DFT results

r2SCAN+rVV10 gives orthorhombic La4Pt2Bi (space group Cmcm, orthorhombic) a K0 of 60 GPa.